## Lu2Cu2SrPbS6 (Amm2)
r²SCAN results
remark: doubtful
reciprocal of the direction-averaged inverse hole effective mass: 1.355 m_0

## C6Al2Cl10N2S4 (P-1), at 2 GPa
LDA results
reciprocal of the direction-averaged inverse hole effective mass: 2.744 m_0